First-principles data

We ran DFT (PBE) on Cu3CSe (Pmmm) and found that its distance from Cu to its farthest first-shell neighbor is 2.004 angstrom.

We ran PBE+D3(BJ) on HfMo3S8 (P-6m2) (in the TiMo3S8 lattice) and found that its DOS near EF (about ±0.4 eV) is 0.113 states/eV per atom.